LiTbW2O8 in P2, no. 3 | r2SCAN, of the electrons alone, at long wavelengths | refractive index n: 2.025 | optical anisotropy Δn: 0.110
Ba2NiTiO5 in Pmmm, no. 47 | r2SCAN+rVV10 | mean atomic volume: 13.4 Å^3/atom